Formula  Space group  Theory  Remark  Enthalpy of formation [eV per atom]
Mo4Se3  No. 166  rVV10  -  0.2
TiCo4Al3  I4/mmm  GGA-PBEsol  -  -0.6
AuPt2  No. 12  r²SCAN  -  0.1
MgBeSe2  I-42d  rSCAN  doubtful: it includes the strain energy of another functional's geometry  -1.2